Calculated properties

We ran r²SCAN on Ni₃GeSe₄ (No. 7) and found that its ΔEf is -0.21 eV per atom.

When C₃H₅N₃O₈ (No. 36) is calculated with revPBE0, the calculated smallest direct gap is 6.451 eV.

When MnFeCoNi (No. 119) is calculated with LDA (remark: doubtful: it includes the strain energy of another functional's geometry), the ΔEf is 0.04 eV per atom.

When Pb₂MgSbAs (No. 36) is calculated with HSE06, the V/N is 29.4 Å³ per atom.

When BaGeBr₆ (No. 225) is calculated with LDA, the calculated electronic band gap is 0.35 eV.

When EuAu (No. 63) (biaxially strained by -0.8% in the (001) plane) is calculated with PBEsol, the average DOS within approximately ±0.2 eV of the Fermi level is 2.393 states/eV per atom, the average Fermi velocity is 1.393 10⁵ m/s, the spin polarization near the Fermi level is 75.75 %, the largest on-site spin moment is 6.576 μ_B, the energy relative to the unstrained structure is 0.988 meV atom⁻¹ and the average of the two in-plane principal stresses (tension taken as positive) is -0.522 GPa.

When PtSCl₂ (No. 2) (biaxially strained by +1.2% in the (100) plane) is calculated with r²SCAN+rVV10, the unit cell dimension a is 3.966 Å, the cell length b is 6.588 Å, the unit-cell parameter c is 7.580 Å, the density is 5.405 g cm⁻³, the average nearest-neighbor distance is 2.197 Å and the d_min(Cl–first shell) is 2.079 Å.

We ran LDA on GaB2As3 (P63mc) and found that its average DOS within approximately ±0.4 eV of the Fermi level is 0.093 states/eV per atom.